Simulation summary

Q: What does DFT (r2SCAN) give for a (010) slab of CsRbAuP (Ama2) (19.0-Å-thick slab)?
A: The average nearest-neighbour interatomic distance is 2.904 angstrom, the vertical distance between the film's topmost and bottommost nuclei is 20.28 angstrom and the shortest interatomic distance d$_{min}$ is 2.349 angstrom.

Q: What does DFT (r2SCAN) give for a (001) slab of ScIrO$_4$ (P2$_1$/c) (7.0-Å-thick slab)?
A: The average nearest-neighbour interatomic distance is 1.927 angstrom, the vertical distance between the film's topmost and bottommost nuclei is 6.042 angstrom and the shortest interatomic distance d$_{min}$ is 1.830 angstrom.

Task: estimate the DFT (r2SCAN) result for a (001) slab of FeCo$_5$Ga$_6$ (Immm) (6.0-Å-thick slab).
Answer: average nearest-neighbour interatomic distance 2.437 angstrom, vertical distance between the film's topmost and bottommost nuclei 4.502 angstrom and shortest interatomic distance d$_{min}$ 2.401 angstrom

Task: estimate the DFT (r2SCAN) result for a (010) slab of tungsten diphosphide (C2/m) (4.7-Å-thick slab).
Answer: average nearest-neighbour interatomic distance 2.391 angstrom, vertical distance between the film's topmost and bottommost nuclei 3.321 angstrom and shortest interatomic distance d$_{min}$ 2.214 angstrom